Computed values

| formula | system | functional | remark | result |
|---|---|---|---|---|
| bare Mo(110) slab | reaction AcOH → C2H3O2* + H* (by C-H scission; AcOH = acetic acid), 1.12 nm² cell | rev-vdW-DF2//r²SCAN+rVV10 | not checked against measurements | adsorbed-product state energy with respect to the isolated reactants (with annealing of the surface) -1.89 eV |
| model SiOCH: methylated a-SiO<sub>2</sub>, 2.8 Si-CH<sub>3</sub> nm⁻², 1.4 OH nm⁻² | reaction O-H* + Ru(tmm)(CO)3 → O-Ru(CO)3(tmm·H)* (Ru(tmm)(CO)3 = tricarbonyl(trimethylenemethane)ruthenium) at a full inhibitor layer of 1,3-dimethylimidazol-2-ylidene (bound by IMe + H* → C5H9N2*; 0.7 per nm²), 1.45 nm² cell | ωB97M-V//r²SCAN+rVV10 | not checked against measurements; one patch of a glass that a learned potential made; the slab may have a lower form | final-state energy with products adsorbed, relative to reactants at infinite separation -0.59 eV |
| the reaction CCHCHCHCO* → CHCHCHC* + CO* on Rh(211) | - | r²SCAN+rVV10//rev-vdW-DF2 | not checked against measurements; the slab's lower magnetic state isn't used | reaction energy for separately adsorbed reactants and products -0.61 eV |
| RuF* dissociation to Ru* and F* on Ru(0001) at a preadsorbed Si coverage of 15.7 nm⁻² | 1.02 nm² cell | RPBE//rev-vdW-DF2 | this method puts whole depositions too far uphill; the layer is metastable | reaction energy for separately adsorbed reactants and products 0.09 eV |
| reaction NO* → N* + O* on Ni/Si-terminated NiSi(010) (axes b < a < c) | - | rev-vdW-DF2 | not checked against measurements | reaction energy for separately adsorbed reactants and products -3.03 eV |
| bare W(110) | reaction PhPO3H2 → C6H6O3P* + H* (by C-H scission; PhPO3H2 = phenylphosphonic acid), 1.13 nm² cell | rev-vdW-DF2//r²SCAN+rVV10 | not checked against measurements | final-state energy with products adsorbed, relative to reactants at infinite separation -3.93 eV |
| decomposition of surface-bound Cu(CH<sub>3</sub>C(O)CHC(CH<sub>2</sub>)O) to adsorbed Cu and adsorbed CH<sub>3</sub>C(O)CHC(CH<sub>2</sub>)O on copper (111) | - | r²SCAN+rVV10//rev-vdW-DF2 | this method puts whole depositions too far uphill | reaction energy for separately adsorbed reactants and products 0.40 eV |
| dissociation of Mo(NH<sub>3</sub>)F<sub>4</sub>* into MoF<sub>4</sub>* and NH<sub>3</sub>* on Mo/N-terminated β-Mo<sub>2</sub>N(001) | - | rev-vdW-DF2 | this method puts whole depositions too far uphill; the program warned about an electronic state | reaction energy for separately adsorbed reactants and products -0.08 eV |
| otherwise clean Si(001)-2×1 under −1.5% in-plane strain | reaction SiH2Cl* → SiH2* + Cl* (decomposition of an adsorbed fragment; the group's Cl moves to a surface Si atom that is three or more bonds from its site, and its Si atom bonds to a surface Si atom that is two bonds from its site) at the two atoms of one dimer (Si-SiH2Cl and Si-Cl), 2.29 nm² cell | HSE06-D3(BJ)//r²SCAN+rVV10 | not checked against measurements; a state with two lone dangling bonds may have a lower, spin-polarized form | ΔE<sub>rxn</sub> -0.54 eV |
| the reaction SiI3OCH3* → CH3O* + SiI3* on Si-terminated TaSi2(10-12) | - | rev-vdW-DF2 | not checked against measurements | reaction energy for separately adsorbed reactants and products -1.29 eV |
| amorphous Si<sub>3</sub>N<sub>4</sub> with 4.3×10¹⁴ cm⁻² NH<sub>2</sub> and 4.3×10¹⁴ cm⁻² NH | reaction N-H* + MoCl5 → N-MoCl4* + HCl at a full inhibitor layer of 1,2,4-triazole (bound by triazole + NH2* → C2H2N3* + NH3; 3.4 per nm²), less one molecule per cell,, 1.16 nm² cell | optB88-vdW//r²SCAN+rVV10 | not checked against measurements; its edge-sharing tetrahedra may be unusually reactive; one patch of a glass that a learned potential made; the slab has a lower form | final-state energy with products adsorbed, relative to reactants at infinite separation -0.55 eV; ΔE<sub>r</sub> for non-interacting reactants going to non-interacting products -0.28 eV |
| the reaction Zn(C2H5)(acac)* → Zn(acac)* + C2H5* on Ir(111) | acac: acetylacetonate | r²SCAN+rVV10//rev-vdW-DF2 | this method puts whole depositions too far uphill | reaction energy for separately adsorbed reactants and products -0.18 eV |
| dissociation of adsorbed C<sub>2</sub>H<sub>2</sub> into adsorbed CHC and H on the Al/Ir-terminated IrAl(110) surface | - | optB88-vdW//rev-vdW-DF2 | not checked against measurements | reaction energy for separately adsorbed reactants and products 0.55 eV |
| SiF<sub>3</sub>CH<sub>3</sub>(a) → CH<sub>3</sub>(a) + SiF<sub>3</sub>(a) on the Si-terminated (111) surface of TiSi<sub>2</sub> with the C54 structure | - | rev-vdW-DF2 | not checked against measurements | reaction energy for separately adsorbed reactants and products 0.06 eV |
| the reaction SiO* → O* + Si* on Mo/Si-terminated tetragonal MoSi2(110) | - | RPBE//rev-vdW-DF2 | not checked against measurements | reaction energy for separately adsorbed reactants and products -0.50 eV |
| surface step SiClOC(CH<sub>3</sub>)(CHC(CH<sub>3</sub>)(O))* → acac* + SiCl* on the Co/Si-terminated CoSi(100) surface | acac: acetylacetonate | optB88-vdW//rev-vdW-DF2 | not checked against measurements | reaction energy for separately adsorbed reactants and products 0.36 eV |
| clean (100) surface of TiN | reaction MoCl5 → MoCl5* (between the inhibitors) at a full inhibitor layer of 1-hexyne (bound by BuCCH → C6H9* + ½ H2; 5.6 per nm²), 1.78 nm² cell | r²SCAN+rVV10 | not checked against measurements; other bonds change too; the inhibitors move aside, over an unknown barrier | final-state energy with products adsorbed, relative to reactants at infinite separation -2.47 eV |
| adsorbate-free ZrN(100) | etch step NF3(g) → 3 F (each on 1 Zr) + N (on 1 N and 2 Zr) (NF3 breaking its N-F bond), 1.36 nm² cell | r²SCAN+rVV10 | not checked against measurements | product energy with respect to the separated reactants -13.01 eV |
| Si<sub>3</sub>H<sub>8</sub>(ads) → SiH<sub>3</sub>SiHSiH<sub>3</sub>(ads) + H(ads) on Ni-terminated δ-Ni<sub>2</sub>Si(100) (axes b < a < c) | - | optB88-vdW//rev-vdW-DF2 | not checked against measurements; an adsorbate has partly split; a bond is so stretched that an adsorbate may be little more than its pieces | reaction energy for separately adsorbed reactants and products -0.46 eV |